porous OSG low-k dielectric (SiCOH) with Si:CH3 = 3:2 (represented by Si27C18O45H54), one CH4 molecule; transition-state theory on r²SCAN+rVV10 (remark: not checked against measurements; the glass is a bond-switching model; uncertain by an order of magnitude or more; a real film may be far more permeable; in some cells a lower path may be missing, or the top is approximate, as no saddle converged, or one of the path's saddles is unconfirmed, so the barrier may be too low, or the gas only turns or shifts at the saddle, or what the saddle joins is unconfirmed); log10 of the permeation coefficient in mol/(m·s·Pa) (low-pressure limit, 25 °C, median of 5 cells) -12.0; log10 of the permeation coefficient in mol/(m·s·Pa) (low-pressure limit, 200 °C, median of 5 cells) -12.3; log10 of the permeation coefficient in mol/(m·s·Pa) (low-pressure limit, 400 °C, median of 5 cells) -12.3
amorphous SiO2 of low density, one Ne atom; transition-state theory on r²SCAN+rVV10 (remark: not checked against measurements; the glass is a bond-switching model; may be far too high, as there is hardly a barrier; uncertain by an order of magnitude or more; a real film may be far more permeable; in some cells the barrier is only a lower bound for its path, or a lower path may be missing, or the top is approximate, as no saddle converged); log10 of the permeation coefficient in mol/(m·s·Pa) (low-pressure limit, 25 °C, median of 5 cells) -11.6; log10 of the permeation coefficient in mol/(m·s·Pa) (low-pressure limit, 200 °C, median of 5 cells) -11.9; log10 of the permeation coefficient in mol/(m·s·Pa) (low-pressure limit, 400 °C, median of 5 cells) -12.1; log10 of the permeation coefficient in mol/(m·s·Pa) (low-pressure limit, 900 °C, median of 5 cells) -12.2